tetragonal silver gallium sulfide, +1.5% strain along the [001] axis, no transverse cell relaxation / N12 / lowest Γ-point phonon frequency excluding acoustic modes (imaginary reported as negative) 46.05 cm⁻¹ / average ε∞ 6.364 / directionally averaged long-wavelength refractive index 2.523 [experiment: unstrained AgGaS2 (chalcopyrite, I-42d): electronic permittivity = 5.7, refractive index = 2.32]
Hf4GaSi in I422 / PBEsol / lowest Γ-point phonon frequency excluding acoustic modes (imaginary reported as negative) 86.02 cm⁻¹ / phonon-induced electrical resistivity parallel to the basal plane at 300 K 42.20 micro-ohm cm / ρc (phonon-limited, 300 K) 17.70 micro-ohm cm / λ 0.357 / electronic mean free path at T = 300 K 5.026 nm
GaNi2Zr3 in P4/mmm / HSE06 / lowest Γ-point phonon frequency excluding acoustic modes (imaginary reported as negative) 41.97 cm⁻¹
Au2SrBaP2 in P-3m1, fixed BaSrAg2P2 cell / r2SCAN / lowest Γ-point phonon frequency excluding acoustic modes (imaginary reported as negative) 53.05 cm⁻¹
CdPt5P in P4/mmm / r2SCAN / lowest Γ-point phonon frequency excluding acoustic modes (imaginary reported as negative) 57.79 cm⁻¹
Hf3BN2 in Immm, biaxially strained by -2.25% in the (001) plane, cell otherwise fixed / r2SCAN / lowest Γ-point phonon frequency excluding acoustic modes (imaginary reported as negative) 134.3 cm⁻¹
V4Zr3HfGe4 in I4mm / r2SCAN / lowest Γ-point phonon frequency excluding acoustic modes (imaginary reported as negative) 107.8 cm⁻¹
Sc2TeSe in P63/mmc / PET-OMat-S (machine-learned potential) / lowest Γ-point phonon frequency excluding acoustic modes (imaginary reported as negative) 76.81 cm⁻¹
ZrBi2CaO6 in R-3 / PBEsol / lowest Γ-point phonon frequency excluding acoustic modes (imaginary reported as negative) 84.12 cm⁻¹ / average ε∞ 5.448 / directionally averaged long-wavelength refractive index 2.334 / optical birefringence (extraordinary minus ordinary) -0.010
ScSn in Cmcm / PBEsol / lowest Γ-point phonon frequency excluding acoustic modes (imaginary reported as negative) 70.74 cm⁻¹ / λ 0.288 / electronic mean free path at T = 300 K 7.673 nm
BaKAs in F-43m / PBEsol / lowest Γ-point phonon frequency excluding acoustic modes (imaginary reported as negative) 105.8 cm⁻¹ / optical birefringence (extraordinary minus ordinary) 0.000
RhSn2 in Fm-3m / LDA / lowest Γ-point phonon frequency excluding acoustic modes (imaginary reported as negative) 147.5 cm⁻¹